Simulation summary

Within r²SCAN, InLaY2 in Imm2, no. 44 is found to have a plasma frequency of 2.91 eV, a rms Fermi velocity of 3.51 ×10⁵ m/s, a resistivity times mean free path of 21.3 ×10⁻¹⁶ Ω m², a lowest plasma frequency of 2.23 eV, a highest plasma frequency of 3.58 eV and a resistivity times mean free path along best axis of 15.1 ×10⁻¹⁶ Ω m².
Within r²SCAN, YVFe4 in F-43m is found to have a plasma frequency of 3.51 eV, a rms Fermi velocity of 3.13 ×10⁵ m/s, a resistivity times mean free path of 14.5 ×10⁻¹⁶ Ω m² and a spin polarisation of current of 29 %.
FeLaNiSi2 in I-4m2, no. 119 was studied in r²SCAN, where its plasma frequency equals 2.46 eV, its rms Fermi velocity equals 2.25 ×10⁵ m/s, its resistivity times mean free path equals 19.5 ×10⁻¹⁶ Ω m², its lowest plasma frequency equals 2.24 eV, its highest plasma frequency equals 2.56 eV and its resistivity times mean free path along best axis equals 18.0 ×10⁻¹⁶ Ω m².
Within r2SCAN+rVV10, As2SeSn6Te3 in C2/m, no. 12 is found to have a plasma frequency of 4.16 eV, a rms Fermi velocity of 6.48 ×10⁵ m/s, a resistivity times mean free path of 20.1 ×10⁻¹⁶ Ω m², a lowest plasma frequency of 3.90 eV, a highest plasma frequency of 4.30 eV and a resistivity times mean free path along best axis of 18.5 ×10⁻¹⁶ Ω m².
Ni2Sc3Zn9 in Immm, no. 71 was studied in r²SCAN, where its plasma frequency equals 4.09 eV, its rms Fermi velocity equals 3.88 ×10⁵ m/s, its resistivity times mean free path equals 12.8 ×10⁻¹⁶ Ω m², its lowest plasma frequency equals 3.84 eV, its highest plasma frequency equals 4.50 eV and its resistivity times mean free path along best axis equals 10.7 ×10⁻¹⁶ Ω m².
La8NiCu2 in C2/m was studied in r²SCAN, where its plasma frequency equals 2.41 eV, its rms Fermi velocity equals 2.77 ×10⁵ m/s, its resistivity times mean free path equals 25.2 ×10⁻¹⁶ Ω m², its lowest plasma frequency equals 1.83 eV, its highest plasma frequency equals 2.78 eV and its resistivity times mean free path along best axis equals 19.3 ×10⁻¹⁶ Ω m².
Ag2Cd4Na in I4/mmm, no. 139 was studied in r²SCAN, where its plasma frequency equals 6.16 eV, its rms Fermi velocity equals 9.54 ×10⁵ m/s, its resistivity times mean free path equals 13.4 ×10⁻¹⁶ Ω m², its lowest plasma frequency equals 5.39 eV, its highest plasma frequency equals 6.51 eV and its resistivity times mean free path along best axis equals 12.0 ×10⁻¹⁶ Ω m².
CdNi4Zr in F-43m, no. 216 was studied in r²SCAN, where its plasma frequency equals 2.82 eV, its rms Fermi velocity equals 2.65 ×10⁵ m/s and its resistivity times mean free path equals 17.7 ×10⁻¹⁶ Ω m².